Simulation summary

H interstitial near the amorphous Al2O3/amorphous SiO2 interface, on the a-Al2O3 side, 3.0 Å from interface 1, bonds: 1 O at charge +1, 2 Al at charge -1 by HSE06 (remark: one site in one model; its depth differs with its charge) → net spin magnetic moment in charge state +1 0.00 μ_B, d_min of the H atom (bond to O, q = +1) 0.957 Å, intrinsic atomic orbital (IAO) partial charge of H in charge state +1 0.40 e